Calculated properties

1. Ta2PtAl3 in P63/mmc: mBEEF computed bandgap energy 0.00 eV
2. Bi2InSbSe6 in #6: r2SCAN+D3(BJ)-ATM formation energy from the elements -0.42 eV per atom
3. rubidium silicide in #189: DSH computed minimum direct band gap 2.636 eV
4. nickel(II) sulfide in #225: LDA (VWN) mean density of states in a window of roughly ±0.4 eV centred on EF 0.691 states/eV per atom
5. Cs3RbS2 in #115, under 1.5 GPa: PBE0-1/3 computed bandgap energy 4.20 eV
6. tilasite (CaMgAsO4F), under 12 GPa: DFT (PBEsol) computed minimum direct band gap 4.694 eV
7. magnesium cyanamide in #166, +0.75% equibiaxial strain in (0001): HSE12 computed minimum direct band gap 6.206 eV
8. AlGaTe3 in Cc, -2% biaxial strain in the (100) plane: HSE06 hybrid DFT lattice constant a 7.449 Å, cell parameter along the b axis 12.41 Å, lattice parameter c 7.276 Å, D_calc 5.070 g cm⁻³, ⟨dNN⟩ 2.583 Å, d_min(Te–first shell) 2.542 Å
9. 2H-niobium disulfide, +1.2% equibiaxial strain in (0001): BEEF-vdW cell volume per atom 21.3 Å³ per atom
10. CaNiAg in #74: MACE-MPA-0 (machine-learned potential) Voigt–Reuss–Hill shear modulus 29.96 GPa, polycrystalline Young's modulus (Hill) 77.38 GPa, Voigt-Reuss-Hill Poisson ratio ν_VRH 0.291, aggregate compressional wave velocity VP 4.112 km s⁻¹, polycrystalline transverse sound velocity 2.231 km s⁻¹, Debye temperature from elastic wave velocities 277.7 K
11. AlB3N4 in #115, under 6 GPa: TASK computed minimum direct band gap 4.591 eV
12. sodium silicide in #156: r2SCAN+D3(BJ) lattice constant a 3.820 Å, lattice parameter c 8.085 Å, D_calc 1.660 g cm⁻³, ⟨dNN⟩ 2.660 Å
13. Mn2FeAl3 in P4/mmm: r2SCAN meta-GGA (remark: doubtful; without LO-TO splitting) ω_max(Γ) 354 cm^-1
14. PtAg3 in Pm-3m, -1% uniaxial strain along [001]: rSCAN cell volume per atom 16.6 Å³ per atom
15. solid hydrogen peroxide (HO), +2.4% equibiaxial strain in (110): rVV10 strain energy Es 1.263 meV/atom, average in-plane stress (σxx + σyy)/2 (tensile > 0) 1.028 GPa
16. K2H2Te in #15: PBEsol+SOC incompressibility 14 GPa
17. K2AgNbO4 in #82, using the K2NaNbO4 cell parameters: DFT (PBEsol) ⟨dNN⟩ 2.112 Å, average distance from the Ag site to its 4 nearest neighbors 2.305 Å
18. Ba2Au3Pb in #25, using the Ba2Au3Ge cell parameters: r2SCAN meta-GGA mean density of states in a window of roughly ±0.2 eV centred on EF 0.577 states/eV per atom
19. TaPd3 in Pmmn, on the lattice of TaNi3: DFT (PBEsol) lowest zone-centre optic mode frequency (negative when imaginary) 154.1 cm^-1
20. ZnHfO3 in #161: DFT (PBEsol) computed bandgap energy 3.53 eV
21. Al4InNPAs3 in #8: r2SCAN meta-GGA average distance from the In site to its 4 nearest neighbors 2.461 Å
22. MgCd2ZnSe4 in Cm: DFT (PBEsol) (remark: doubtful) total (electronic + ionic) dielectric constant 9.7
23. Ir2CoAl3 in #123: DFT (PBEsol) lowest zone-centre optic mode frequency (negative when imaginary) 99.63 cm^-1
24. Rb2AlH5 in #123, using the Cs2AlH5 cell parameters: PET-OMAD-S (machine-learned potential) (remark: without LO-TO splitting) ω_max(Γ) 1417 cm^-1